## Cs$_{2}$InCl$_{5}$ (space group P4/mmm, tetragonal), -1% [100] uniaxial strain
PBEsol results
electron effective mass: 0.61 m₀

## BiAsSe3 (space group P21/m)
PBEsol+D3(BJ) results
hole eff. mass (directional harmonic avg.): 0.456 m₀

## Co$_{2}$Ru$_{2}$NiAg (space group Amm2, orthorhombic)
BEEF-vdW results
magnetic moment: 0.49 Bohr magnetons per atom

## Mn$_{5}$Ir (space group Amm2, orthorhombic)
SevenNet-0 (machine-learned potential) results
remark: doubtful: it relaxed to a cell whose proportions differ from the given one's by over 8%
volume: 11.6 Å^3/atom

## ZrW$_{2}$AlC$_{2}$ (space group P6$_{3}$/mmc, hexagonal)
PBEsol results
calculated VBM–CBM gap: 0.00 eV

## C$_{11}$H$_{20}$N$_{2}$Te$_{3}$ (space group P1, triclinic)
HSE06+D3(BJ) results
calculated E$_{g}$ (direct): 2.118 eV

## MgScCuZn (space group P$\bar{4}$3m, cubic)
r²SCAN results
density of states within about 0.4 eV of the Fermi energy: 0.503 states/eV per atom

## Mn$_{2}$GeCl$_{6}$ (space group C2/m, monoclinic), parallel magnetic moments
LDA results
max. atomic spin moment m$_{s}$: 4.458 μB